Task: estimate the r2SCAN result for LiNi3O4 (Pm-3m).
Answer: G 107 GPa and Young's modulus of elasticity 274 GPa

Task: estimate the r2SCAN result for Co3RuB5 (Cmcm).
Answer: G 123 GPa and Young's modulus of elasticity 327 GPa